When Fe4GeO8 (P-1) is calculated with r²SCAN, the total magnetic moment per atom is 0.0 Bohr magnetons per atom.